* gaseous SF5, name: sulfur pentafluoride: B2GP-PLYP-D3(BJ)//ωB97X-D3(BJ) adiabatic IP 9.70 eV, adiabatic electron affinity 4.04 eV